Simulation summary

crystal, case, theory, remark, "log10 of the rate constant of crossing the barrier in s⁻¹ (from the adsorbed state, 100 °C)", "log10 of the rate constant of crossing the barrier in s⁻¹ (from the adsorbed state, 200 °C)", "log10 of the rate constant of crossing the barrier in s⁻¹ (from the adsorbed state, 300 °C)", "log10 of the rate constant of crossing the barrier in s⁻¹ (from the adsorbed state, 400 °C)"
α-cristobalite SiO2(101) with 4.9 single silanols per nm², "reaction O-Hf(NEt2)3* + H2O + H2O → O-Hf(NEt2)2(OH)* + HNEt2 + H2O (co-reactant's ligand exchange; following O-H* + Hf(NEt2)4 → O-Hf(NEt2)3* + HNEt2; the grafted Hf is bonded to one O and one OH of the surface), 1.63 nm² cell", transition-state theory on r2SCAN+rVV10, this method missed its lab check on barriers; a barrierless path may exist; a higher saddle may lie on the way; a lower path may exist, 7.2, 8.1, 8.7, 9.1